Computed values

Compound & System & Functional & Remark & Result \\
\hline
polar orthorhombic (Pca21) ZrO2 with La on 9.38% of the cation sites and V on 9.38% of the cation sites & stress-free, one quasi-random Zr26La3V3O64 cell & r²SCAN+rVV10 & the polar phase is strongly distorted & Q$_{Bader}$(La), mean 2.15 e; Q$_{Bader}$(Zr), mean 2.68 e; Q$_{Bader}$(V), mean 2.34 e; Q$_{Bader}$(O), mean -1.30 e \\
lanthanum-doped Hf$_{0.5}$Zr$_{0.5}$O$_{2}$, antipolar orthorhombic phase (Pbca), 12.5% of cation sites doped, 3.12% of oxygen sites vacant as compensation & clamped to the polar phase's (111) plane at -2% biaxial strain, in its own lowest orientation, one quasi-random Hf14Zr14La4O62 cell & r²SCAN+rVV10 & - & Q$_{Bader}$(La), mean 2.14 e; Q$_{Bader}$(Hf), mean 2.71 e; Q$_{Bader}$(Zr), mean 2.67 e; Q$_{Bader}$(O), mean -1.35 e \\
antipolar orthorhombic (Pbca) HfO2 with La on 6.25% of the cation sites and Nb on 6.25% of the cation sites & clamped to the polar phase's (001) plane at +2% biaxial strain, in its own lowest orientation, one quasi-random Hf28La2Nb2O64 cell & r²SCAN+rVV10 & - & Q$_{Bader}$(La), mean 2.15 e; Q$_{Bader}$(Hf), mean 2.73 e; Q$_{Bader}$(Nb), mean 2.87 e; Q$_{Bader}$(O), mean -1.35 e \\